{"formula": "trigonal nickel aluminum silicide (Ni4Al5Si)", "sg": "P3m1, #156", "xc": "r²SCAN", "net magnetic moment μ [μ_B/atom]": 0.00}
{"formula": "hexagonal lanthanum platinum hydride (LaPt2H2)", "sg": "P6/mmm, #191", "xc": "r²SCAN", "ρ [g/cm^3]": 12.48, "formation energy ΔE_cp relative to the most competing phases [meV/atom]": 53, "cohesive energy of the solid [eV/atom]": 4.72, "density of states at the Fermi level [per eV per atom]": 0.38}
{"formula": "Mg2GeSiP4", "sg": "Pc", "xc": "HSE06", "computed band gap E_g [eV]": 2.17}
{"formula": "TmMg8", "sg": "P-31m", "xc": "r²SCAN", "V/N [Å³ per atom]": 23.4}
{"formula": "tetragonal potassium palladium bromide (K2PdBr5)", "sg": "P4/mmm, #123", "xc": "r2SCAN+rVV10", "ρ [g/cm^3]": 3.84, "formation energy ΔE_cp relative to the most competing phases [meV/atom]": 25, "cohesive energy of the solid [eV/atom]": 2.89}
{"formula": "TiNi2Cu", "sg": "I4/mmm", "xc": "r²SCAN", "net magnetic moment μ [μ_B/atom]": 0.00}
{"formula": "tetragonal strontium gadolinium manganese oxide (SrGdMnO4)", "sg": "I4mm, #107", "xc": "r2SCAN+U+rVV10", "formation enthalpy [eV/atom]": -3.00}
{"formula": "monoclinic EuP2O3N2", "sg": "C2, #5", "xc": "r²SCAN", "ρ [g/cm^3]": 4.75, "formation energy ΔE_cp relative to the most competing phases [meV/atom]": 76, "cohesive energy of the solid [eV/atom]": 5.33}